orthorhombic CdZn₃S₃Se (#25) by WC → volume per atom 21 Å^3/atom
WSnO4 (Pnna), +1.5% biaxial strain in the (001) plane, other dimensions held by HSE06 → wavenumber of the lowest-lying optical phonon at the Brillouin zone centre (negative if imaginary) -43.30 cm-1
CaPd2Zn2 (Fmmm) by SOGGA11 → volume per atom 20 Å^3/atom
orthorhombic NbTi₃C₄ (#65) by r2SCAN → total EPC strength λ 0.413, electron mean free path (EMFP) at room temperature 8.478 nm